Calculated properties

| compound | space group | method | result | observed |
|---|---|---|---|---|
| Mn2CoNiSb2 | P-4m2, No. 115 | DFT (r2SCAN) | highest magnetic moment on any atom 3.77 μ_B; saturation magnetic polarisation Js 0.83 T; absolute value of the spin polarization at EF 56 %; E(lowest non-FM order) − E(FM) 75 meV per magnetic atom | - |
| cobalt trifluoride (CoF3) | I4/mcm, No. 140 | r2SCAN+U | highest magnetic moment on any atom 3.09 μ_B; saturation magnetic polarisation Js 0.00 T; E(lowest non-FM order) − E(FM) -212 meV per magnetic atom | CoF3 (rhombohedral VF3 type, R-3c): ordered moment = 4.4 μB (for Co, neutron diffraction) |